Computed values

Crystal & Symmetry & Functional & Result \\
\hline
TaNbSi4 & Amm2 & r2SCAN+rVV10 & magnetization M 0.00 μB/atom \\
NbMoAs$_{2}$S$_{4}$ & P2$_{1}$/c & DFT (r2SCAN) & elastic shear modulus 24 GPa; E 59 GPa \\
Ba$_{3}$SrZr$_{2}$Nb$_{2}$O$_{12}$ & R-3 & DFT (r2SCAN) & bulk modulus B 117 GPa \\
palladium selenide Pd$_{7}$Se & Fm-3m & hybrid DFT (HSE06) & E$_{form}$ -0.04 eV per atom \\
lead scandium hafnium oxide Pb$_{2}$Sc$_{4}$HfO$_{12}$ & P-1 & DFT (r2SCAN) & ρ$_{calc}$ 6.92 g cm⁻³; formation energy ΔE$_{cp}$ relative to the most competing phases 28 meV/atom \\
intermetallic HfNi$_{12}$Zn$_{3}$ & Im-3m & DFT (r2SCAN) & magnetization M 0.27 μB/atom \\
chalcopyrite InAlAs2 & I-42d & HSE06+D3 & calculated direct band gap 1.85 eV; bandgap calculated with spin–orbit coupling (SOC) 1.74 eV; ρ$_{calc}$ 4.95 g cm⁻³; formation energy ΔE$_{cp}$ relative to the most competing phases -1 meV/atom \\
KSrSiTe$_{3}$ & C2/m & DFT (r2SCAN) & volume per atom 39.0 Å^3/atom \\